PBE gives Co4Pd in Cmcm (-3% uniaxial strain along [100]) a volume of 11.8 Å³ per atom.

r²SCAN predicts that orthorhombic ordered Mg0.25Zn0.75O in Amm2 (-1.6% uniaxial strain along [010]) has an energy relative to the unstrained cell of 1.110 meV/atom and a uniaxial stress, positive in tension of -1.875 GPa.